Computed values

Task: estimate the rev-vdW-DF2 result for Zn(C<sub>2</sub>H<sub>5</sub>)<sub>2</sub> adsorbed on C<sub>2</sub>H<sub>5</sub>-precovered Ru(0001) with 4.9 C<sub>2</sub>H<sub>5</sub> per nm² (1.02 nm² surface supercell) (remark: an adsorbed state may be short-lived; the layer has a lower arrangement that the search missed; the search may have missed a lower arrangement of the layer).
Answer: d(Zn_ads–Ru_surf), shortest 2.58 Å, d<sub>max</sub>(Zn-C) within the adsorbate 2.06 Å and carbon–carbon bond length in the adsorbate 1.53 Å